- tetragonal ordered CaPbTe<sub>1.5</sub>S<sub>0.5</sub> (I4/mmm): HSE06 (remark: doubtful: the cell and its end members may not have kept one structure) energy relative to the composition-weighted average of CaPbTe<sub>2</sub> and CaPbS<sub>2</sub> in their P4/mmm forms 45.19 meV per atom
- tetragonal ordered CaPbTe<sub>0.5</sub>S<sub>1.5</sub> (I4/mmm): LDA (remark: doubtful: it includes the strain energy of another functional's geometry) energy relative to the composition-weighted average of CaPbTe<sub>2</sub> and CaPbS<sub>2</sub> in their P4/mmm forms 67.32 meV per atom